Sr2MgZn3Ge4 (P-4m2) by r²SCAN → electronic density of states at the Fermi level N(E_F) 0.24 per eV per atom